According to MACE-MPA-0 (machine-learned potential), CaAgCdSi2 in I-4m2 has a formation energy of -0.24 eV per atom.
At the DFT (LDA) level, BaMgAu in P4/nmm shows a density of states within about 0.2 eV of the Fermi level of 0.709 states/eV per atom.
According to DFT-PBEsol, Cd2Si2P3As in C2 has an electron effective mass of 0.33 electron masses.
According to r²SCAN+rVV10, Hf3Ru2Pt in P4/mmm has a density of states within about 0.2 eV of the Fermi level of 0.533 states/eV per atom.
At the PET-MAD-S 1.6 (machine-learned potential) level, YGaAl2N4 in P-42m shows a bulk modulus of 172 GPa.
According to HSEsol, Ir2MgGa in Fm-3m has a calculated band gap of 0.00 eV.
According to DFT-PBEsol, HgCdSeTe in I212121 has a formation energy of -0.31 eV per atom.
At the MACE-MPA-0 (machine-learned potential) level, GePb3 in I-42d shows an elastic constant C44 of 8.87 GPa, a Poisson's ratio (Hill average) of 0.398, a longitudinal speed of sound in a polycrystal of 2.196 km/s, a transverse speed of sound in a polycrystal of 0.904 km/s and an elastic Debye temperature of 91.26 K.
At the PET-OMat-S (machine-learned potential) level, Nb4Pt in Fmmm shows a formation energy of -0.22 eV per atom.
At the DFT-PBEsol level, Mg3Au4Al in P4/mmm shows a phonon-limited resistivity at 300 K of 8.8 μΩ cm.
At the DFT-r2SCAN level, AgSn2 in Fm-3m (on the lattice of CuSn2) shows a lowest optical phonon at the zone centre (negative if imaginary) of 128.1 cm⁻¹.
According to PET-OMat-S (machine-learned potential), Zr2InN in P63/mmc (+1.5% uniaxial strain along [0001], other dimensions held) has a lowest optical phonon at the zone centre (negative if imaginary) of 60.63 cm⁻¹.
According to DFT-HSE06, Cu4AlSn in F-43m (remark: doubtful: it includes the strain energy of another functional's geometry) has a formation energy of -0.04 eV per atom.
According to PET-MAD-S 1.6 (machine-learned potential), BaLa2Au in P4mm has a volume of 35.7 Å³ per atom.
At the DFT-PBEsol level, InAl2N3 in P3m1 (+1.5% axial strain in the [0001] direction) shows an energy relative to the unstrained cell of 2.768 meV/atom and a uniaxial stress, positive in tension of 5.109 GPa.
At the DFT (LDA) level, MgZrIrNi in F-43m (remark: without LO-TO splitting) shows a highest zone-center phonon of 322 cm⁻¹.
According to DFT-HSE06, Sr2PdZnN in P4/mmm has a bulk modulus of 54 GPa.
At the rVV10 level, BiSbS2Te in P2/m shows a calculated band gap of 0.77 eV.
According to DFT-HSE06, Pd3Si2 in P-3m1 has a calculated band gap of 0.00 eV.
According to DFT-r2SCAN, Al2BNP2 in Cm has a calculated band gap of 0.64 eV.
According to DFT-r2SCAN, SmBi2O4Br in P4/mmm has a formation energy of -2.05 eV per atom.
At the r²SCAN+rVV10 level, BeMn4Se2Te3 in Cm (constrained to the BeCd4Se2Te3 lattice) shows a largest spin moment on one atom of 4.620 μB.
At the DFT-PBEsol level, Ti3PtZn2 in P4mm shows a bulk modulus of 145 GPa.
At the mTASK level, KTlS3 in Cmc2_1 shows a calculated smallest direct gap of 2.175 eV.